SevenNet-l3i5 (machine-learned potential) run on rock-salt ScN [Fm-3m], -2.4% uniaxial strain along [110] finished: total energy per atom referenced to zero strain = 7.439 meV atom⁻¹, stress along the uniaxial loading direction (positive for tension) = -8.774 GPa
MACE-MPA-0 (machine-learned potential) run on SnGeSi2O8 [P3], +2.4% biaxial strain in the (0001) plane, other dimensions held finished: total energy per atom referenced to zero strain = 4.443 meV atom⁻¹, mean biaxial stress (tension positive) = 1.601 GPa
MACE-MPA-0 (machine-learned potential) run on rhombohedral TiTaNb2Co8 [R3m, No. 160], (0001) in-plane biaxial strain of +3% finished: total energy per atom referenced to zero strain = 21.14 meV atom⁻¹, mean biaxial stress (tension positive) = 8.575 GPa
PET-MAD-S 1.6 (machine-learned potential) run on monoclinic Li7VAs4 [C2/c, No. 15], sheared by +1.2% between the [100] and [010] axes finished: total energy per atom referenced to zero strain = 0.203 meV atom⁻¹, shear component of the stress tensor = 0.316 GPa
PBEsol+D3(BJ) run on monoclinic HgZnS2 [Cm, No. 8], (010) in-plane biaxial strain of -1.5% finished: total energy per atom referenced to zero strain = 2.475 meV atom⁻¹, mean biaxial stress (tension positive) = -1.161 GPa
PET-OMat-S (machine-learned potential) run on orthorhombic HfVO4 [Cmmm, No. 65], +2.25% [001] uniaxial strain finished: total energy per atom referenced to zero strain = 5.239 meV atom⁻¹, stress along the uniaxial loading direction (positive for tension) = 6.567 GPa
GGA-PBEsol run on ZnAl2O4 spinel [Fd-3m, No. 227], +1.5% [111] uniaxial strain finished: total energy per atom referenced to zero strain = 2.146 meV atom⁻¹, stress along the uniaxial loading direction (positive for tension) = 5.046 GPa
Vashishta (force field) run on zinc-blende SiC, -0.75% [110] uniaxial strain finished: total energy per atom referenced to zero strain = 0.615 meV atom⁻¹, stress along the uniaxial loading direction (positive for tension) = -2.543 GPa
GGA-PBEsol run on In2Ga2AlAs5 [R3m], +2.4% shear strain between [11-20] and [1-100] finished: total energy per atom referenced to zero strain = 1.597 meV atom⁻¹, shear component of the stress tensor = 0.869 GPa
Stillinger-Weber (force field) run on Cd3Zn3Se2Te4 [P3m1], +3% uniaxial strain along [1-100], other dimensions held finished: total energy per atom referenced to zero strain = 6.747 meV atom⁻¹, stress along the uniaxial loading direction (positive for tension) = 2.501 GPa
MACE-MPA-0 (machine-learned potential) run on monoclinic YLuTa2O8 [C2, No. 5], +2.4% biaxial (001) strain at constant perpendicular cell length finished: total energy per atom referenced to zero strain = 13.82 meV atom⁻¹, mean biaxial stress (tension positive) = 6.821 GPa
MACE-MPA-0 (machine-learned potential) run on monoclinic Fe3Co2Ni2 [Cm, No. 8], (010) in-plane biaxial strain of +4.5% finished: total energy per atom referenced to zero strain = 42.80 meV atom⁻¹, mean biaxial stress (tension positive) = 11.90 GPa
PET-MAD-S 1.6 (machine-learned potential) run on HfZrTi2O8 [C222], +1.5% biaxial strain in the (001) plane finished: total energy per atom referenced to zero strain = 3.306 meV atom⁻¹, mean biaxial stress (tension positive) = 2.789 GPa
SevenNet-l3i5 (machine-learned potential) run on CdZnSnO4 [Pmma], -1.5% uniaxial strain along [001] finished: total energy per atom referenced to zero strain = 1.025 meV atom⁻¹, stress along the uniaxial loading direction (positive for tension) = -1.613 GPa
PET-OMat-S (machine-learned potential) run on rhombohedral In5Ga2P4As3 [R3m, No. 160], (11-20) in-plane biaxial strain of +3% finished: total energy per atom referenced to zero strain = 16.63 meV atom⁻¹, mean biaxial stress (tension positive) = 3.245 GPa
GGA-PBE run on Li4PbSe2I2 [P4/mmm], +2.4% uniaxial strain along [100] finished: total energy per atom referenced to zero strain = 1.503 meV atom⁻¹, stress along the uniaxial loading direction (positive for tension) = 0.750 GPa
r²SCAN run on cubic Ag2O [Pn-3m, No. 224], sheared by +2.4% between the [001] and [110] axes finished: total energy per atom referenced to zero strain = -0.037 meV atom⁻¹, shear component of the stress tensor = -0.023 GPa
DFT-LDA run on tetragonal Ge2CO2 [I-4m2, No. 119], -3% biaxial (001) strain at constant perpendicular cell length finished: total energy per atom referenced to zero strain = 25.37 meV atom⁻¹, mean biaxial stress (tension positive) = -12.75 GPa
GGA-PBE run on CuAu-ordered Ga2AsP, +3% biaxial (001) strain at constant perpendicular cell length finished: total energy per atom referenced to zero strain = 17.61 meV atom⁻¹, mean biaxial stress (tension positive) = 4.130 GPa
MACE-MPA-0 (machine-learned potential) run on CoCu3 [R-3m], -3% biaxial strain in the (11-20) plane finished: total energy per atom referenced to zero strain = 17.52 meV atom⁻¹, mean biaxial stress (tension positive) = -8.270 GPa
GFN1-xTB (tight binding) run on monoclinic Al4P3As [Cm, No. 8], (001) in-plane biaxial strain of +2.4% finished: total energy per atom referenced to zero strain = 8.504 meV atom⁻¹, mean biaxial stress (tension positive) = 2.558 GPa
r²SCAN run on delafossite CuTaN2, (0001) in-plane biaxial strain of -1.2% finished: total energy per atom referenced to zero strain = 5.135 meV atom⁻¹, mean biaxial stress (tension positive) = -5.273 GPa
GGA-PBEsol run on MgTe3 [P-421m], -3% biaxial strain in the (001) plane finished: total energy per atom referenced to zero strain = 17.68 meV atom⁻¹, mean biaxial stress (tension positive) = -2.829 GPa
MACE-MPA-0 (machine-learned potential) run on monoclinic NiCu3 [C2/m, No. 12], (001) in-plane biaxial strain of +1.5% finished: total energy per atom referenced to zero strain = 2.629 meV atom⁻¹, mean biaxial stress (tension positive) = 2.376 GPa
MACE-MPA-0+D3(BJ) (machine-learned potential) run on tetragonal HfZr3O8 [P-4m2, No. 115], (001) in-plane biaxial strain of +3% finished: total energy per atom referenced to zero strain = 33.12 meV atom⁻¹, mean biaxial stress (tension positive) = 14.89 GPa
DFT-LDA run on orthorhombic W2MoGeSi5 [Fmm2, No. 42], (001) in-plane biaxial strain of +1.6% finished: total energy per atom referenced to zero strain = 10.52 meV atom⁻¹, mean biaxial stress (tension positive) = 7.776 GPa
GGA-PBE run on wurtzite GaP [P63mc, No. 186], under uniaxial strain of +1% in the [11-20] direction, other dimensions fixed finished: total energy per atom referenced to zero strain = 0.963 meV atom⁻¹, stress along the uniaxial loading direction (positive for tension) = 1.450 GPa
PET-OMat-S (machine-learned potential) run on Ir2PtNiSi4 [Pm], +1.2% uniaxial strain along [100] finished: total energy per atom referenced to zero strain = 1.424 meV atom⁻¹, stress along the uniaxial loading direction (positive for tension) = 2.755 GPa
GGA-PBE run on cubic Sr2ZnMoO6, (110) in-plane biaxial strain of -1% finished: total energy per atom referenced to zero strain = 2.117 meV atom⁻¹, mean biaxial stress (tension positive) = -2.466 GPa
r²SCAN run on tetragonal LaBiAl2O6 [I-42m, No. 121], -0.75% [100] uniaxial strain finished: total energy per atom referenced to zero strain = 0.661 meV atom⁻¹, stress along the uniaxial loading direction (positive for tension) = -2.413 GPa
MS2 run on PbBr2, freestanding sheet, biaxial strain ε_∥ = +2.4% finished: total energy per atom referenced to zero strain = 3.644 meV atom⁻¹, mean in-plane stress (σ_xx + σ_yy)/2 (negative in compression) = 0.457 N/m
DFT-LDA run on orthorhombic BiSeBr [Pnma, No. 62], under uniaxial strain of +1.6% in the [100] direction, other dimensions fixed finished: total energy per atom referenced to zero strain = 0.817 meV atom⁻¹, stress along the uniaxial loading direction (positive for tension) = 0.559 GPa